| crystal | symmetry | case | method | remark | result |
|---|---|---|---|---|---|
| CaCePd2As2 | Pmma | -1.6% strain applied along the [001] axis | GGA-PBEsol | - | volume 20 Å³ per atom |
| CsRb3Cu2Sn2 | Pm | +1% (010) biaxial strain | GGA-PBEsol | - | volume 39 Å³ per atom |
| YSbO4 | I4_1/amd | - | GGA-PBEsol | without LO-TO splitting | highest zone-center phonon frequency 806 cm⁻¹ |
| Li4UO5 | I4/m | - | HSE | - | volume 10 Å³ per atom |
| V2ZrPd4Ge2Si2 | Immm | - | PET-OMat-S (machine-learned potential) | without LO-TO splitting | highest zone-center phonon frequency 385 cm⁻¹ |
| Co4CuPt3 | Cm | - | MACE-MPA-0 (machine-learned potential) | - | bulk modulus 209 GPa |
| TiAu4 | I4/m | - | HSE | - | volume 17 Å³ per atom |
| C6Cl4S4 | P2_1/c | +2.4% strain applied along the [001] axis | r²SCAN+D3(BJ) | - | volume 20 Å³ per atom |